DFT results

YPd [Cmcm, no. 63] was studied in r²SCAN (remark: not checked against measurements), where its (ħω_p,a)² equals 22.6 eV², its ħ²ω_p² (Drude, E ∥ b) equals 13.1 eV² and its cc component of the squared intraband plasma frequency, (ħω_p,cc)² equals 32.6 eV².